## the reaction cyclo[CH(SiH3)CHCHCHCH]* → cyclo[CH(SiH2)CHCHCHCH]* + H* on Si-terminated TiSi(210) (axes b < c < a)
RPBE//rev-vdW-DF2 results
forward barrier Ea,fwd, referenced to the adsorbed reactant: 0.37 eV
transition-state energy relative to the gas-phase reactant: 0.03 eV

## dissociation of adsorbed H2 into 2 adsorbed H atoms on Rh(111) at a H precoverage of 7.9 nm⁻², 1.01 nm² of surface per periodic cell
optB88-vdW//rev-vdW-DF2 results
remark: the same calculation in rev-vdW-DF2 missed its lab check on clean surfaces' barriers
forward barrier Ea,fwd, referenced to the adsorbed reactant: 0.03 eV
reverse Ea relative to isolated adsorbed products: 0.52 eV
transition-state energy relative to the gas-phase reactant: -0.27 eV
TS energy shift, covered minus clean surface, gas-referenced: 0.08 eV

## dissociation of adsorbed CNH into adsorbed CN and H on the Al/Rh-terminated RhAl(110) surface
RPBE//rev-vdW-DF2 results
forward barrier Ea,fwd, referenced to the adsorbed reactant: 1.11 eV

## the reaction cyclo[CCCH(O)CHCHCH]* → CCHCHCHCH(C)O* on Ru(10-15)
rev-vdW-DF2 results
remark: this method missed its lab check
forward barrier Ea,fwd, referenced to the adsorbed reactant: 0.67 eV